| compound | symmetry | case | method | result |
|---|---|---|---|---|
| MnPtCu2 | I4/mmm | - | PET-OMat-S (machine-learned potential) | bulk elastic modulus 147 GPa |
| Nb₂VMn | Fm3̄m, cubic | - | SCAN | volume 14.9 Å³/atom |
| high-pressure clinoenstatite (MgSiO3) | C2/c | -2.25% biaxial strain in the (001) plane, other dimensions held | r²SCAN | strain energy 10.10 meV atom⁻¹; average of the two in-plane principal stresses (tension taken as positive) -7.589 GPa |
| CuYCl₄ | I4̄, tetragonal | - | vdW-DF3-opt2 | volume 26.1 Å³/atom |